Simulation summary

We ran LDA on a selenium-on-bromine substitution (13-fold site) in phosgenite-type Pb2CO3Br2 (site fraction 1/8) (remark: doubtful) and found that its total magnetic moment per cell is 0.939 μ_B. When an oxygen-on-arsenic substitution (next to 4 Al) in AlGaAsSb in P3m1 (25% O doping) is calculated with PBEsol (remark: doubtful), the total magnetic moment per cell is 0.303 μ_B and the maximum site-projected spin moment is 0.019 μ_B.